Formula & System & Functional & Shortest bond from adsorbate Ti to surface Ti [Å] & Shortest bond from adsorbate N to surface Ti [Å] & Shortest bond from adsorbate C to surface Ti [Å] & Shortest bond from adsorbate H to surface Ti [Å] & Longest Ti-N bond length within the adsorbate [Å] & Longest C-N bond length within the adsorbate [Å] \\
\hline
Ti(N(CH3)2)3Cp adsorbed on Si-terminated C54-TiSi2(111) precovered with 17.6 Ti per nm² & supercell area of 1.82 nm² & rev-vdW-DF2 & 3.13 & 2.11 & 2.26 & 2.03 & 2.12 & 1.48 \\